LaTi2NiPd (I4mm) was studied in GGA-PBEsol, where its D(E) averaged from about 0.2 eV below to about 0.2 eV above E_F equals 0.954 states/eV per atom, its polycrystalline shear modulus in the Voigt-Reuss-Hill approximation equals 33.76 GPa, its Young's modulus E in the Hill approximation equals 91.68 GPa, its elastic stiffness constant C11 equals 168.4 GPa, its elastic stiffness constant C12 equals 80.34 GPa and its elastic stiffness constant C13 equals 86.91 GPa.
Within GGA-PBEsol, CaCu2Sn2 (#12) (-1.5% uniaxial deformation along [001], cell otherwise fixed) is found to have a D(E) averaged from about 0.2 eV below to about 0.2 eV above E_F of 0.370 states/eV per atom, a strain energy E_s of 2.034 meV per atom and a uniaxial stress (tension positive) of -2.081 GPa.
Within BEEF-vdW, SrZnCu2As2 (#164) is found to have a D(E) averaged from about 0.2 eV below to about 0.2 eV above E_F of 0.157 states/eV per atom.
Within MVS, NbRuNiAl (#119) (P = 8 GPa) is found to have a D(E) averaged from about 0.2 eV below to about 0.2 eV above E_F of 0.630 states/eV per atom and a mean Fermi speed of 2.450 10⁵ m/s.
CoNi2Al3 (P-3m1) was studied in vdW-DF3-opt1, where its D(E) averaged from about 0.2 eV below to about 0.2 eV above E_F equals 0.635 states/eV per atom.
ScGe (Cmcm) (+4.5% shear strain between [001] and [100]) was studied in BLYP, where its D(E) averaged from about 0.2 eV below to about 0.2 eV above E_F equals 0.569 states/eV per atom, its mean Fermi speed equals 3.981 10⁵ m/s, its strain energy E_s equals 10.13 meV per atom and its shear stress component equals 3.577 GPa.
WTlOBr4 (#12) was studied in optB88-vdW, where its D(E) averaged from about 0.2 eV below to about 0.2 eV above E_F equals 0.882 states/eV per atom.
Within WC, Sn3Si2C3 (Fmm2) (on the lattice of Ge3Si2C3) is found to have a D(E) averaged from about 0.2 eV below to about 0.2 eV above E_F of 0.095 states/eV per atom.
TaMoRu3Ir3 (P-6m2) was studied in r²SCAN+D3(BJ), where its D(E) averaged from about 0.2 eV below to about 0.2 eV above E_F equals 0.682 states/eV per atom.
Within LDA (VWN), ZrHfN2 (Pmmn) (on the lattice of ZrTiN2) is found to have a D(E) averaged from about 0.2 eV below to about 0.2 eV above E_F of 0.285 states/eV per atom.
Within GGA-PBEsol, CuAl2-type Ta2Ni is found to have a D(E) averaged from about 0.2 eV below to about 0.2 eV above E_F of 0.988 states/eV per atom.
Within HISS, TaMo3Au2 (Amm2) is found to have a D(E) averaged from about 0.2 eV below to about 0.2 eV above E_F of 0.458 states/eV per atom.
ordered Sn0.5Ge0.5 (#129) was studied in HSE12s, where its D(E) averaged from about 0.2 eV below to about 0.2 eV above E_F equals 0.463 states/eV per atom and its mean Fermi speed equals 11.72 10⁵ m/s.
Within SG4, ZrCu4ZnAl2 (#123) is found to have a D(E) averaged from about 0.2 eV below to about 0.2 eV above E_F of 0.324 states/eV per atom.
CaPt5 (#191) (using the CePt5 cell parameters) was studied in PBEsol+SOC, where its D(E) averaged from about 0.2 eV below to about 0.2 eV above E_F equals 0.619 states/eV per atom.
Within GGA-PBEsol, L12 ZrRh3 (biaxial ε_∥ = +3.6%, (111) plane) is found to have a D(E) averaged from about 0.2 eV below to about 0.2 eV above E_F of 0.975 states/eV per atom, a mean Fermi speed of 4.024 10⁵ m/s, a strain energy E_s of 53.74 meV per atom and a mean in-plane stress σ_∥ (positive = tensile) of 14.64 GPa.